pristine Mo(110), surface Mo atom (bonded to 10 Mo, and to S of the adsorbate; level with the adsorbate-free surface's top heavy atom; one of 3 alike) beside reacted H2S (split into S (on Mo) and 2 × H (on Mo)), coverage 0.89 per nm² by r2SCAN ΔSCF on r2SCAN+rVV10 geometries (remark: other products may be lower) -> core-level Mo 3d5/2 binding energy (from the Fermi level, calibrated to one measured line) 227.82 eV, core-level Mo 3d5/2 binding-energy shift (relative to the substrate's own line) -0.07 eV, initial-state part of the Mo 3d5/2 shift (relative to the substrate's own line) 0.03 eV, final-state (screening) part of the Mo 3d5/2 shift (relative to the substrate's own line) -0.10 eV